{"compound": "BaZnOS", "space_group": "Pca21", "system": "(100) surface, 6.2 Å film", "method": "PBEsol", "electron affinity [eV]": 2.0}
{"compound": "InGaTe3", "space_group": "P21/c", "system": "(001) surface, 22.1 Å film", "method": "HSE06", "electron affinity [eV]": 4.1}
{"compound": "Ba2HgSbBi", "space_group": "Cmc21", "system": "(100) surface, 9.8 Å film", "method": "r2SCAN", "electron affinity [eV]": 2.7}
{"compound": "ordered Mg₀.₂Cd₀.₈O", "space_group": "I4/mmm", "system": "(110) face, 9.3 Å slab", "method": "LDA", "electron affinity [eV]": 4.9}
{"compound": "BeH₂", "space_group": "I4̄2d", "system": "(110) face, 5.6 Å slab", "method": "PBEsol+D3", "electron affinity [eV]": 3.8}
{"compound": "Pt3NiO8", "space_group": "R-3m", "system": "sheet, 1 layer", "method": "LDA", "electron affinity [eV]": 6.6}
{"compound": "Sr₂ZnPBi", "space_group": "Cmc2₁", "system": "(100) face, 8.8 Å slab", "method": "LDA", "electron affinity [eV]": 3.2}
{"compound": "C2N2H5Cl", "space_group": "Cmc21", "system": "sheet, 3 layers", "method": "rVV10", "remark": "doubtful", "electron affinity [eV]": 4.4}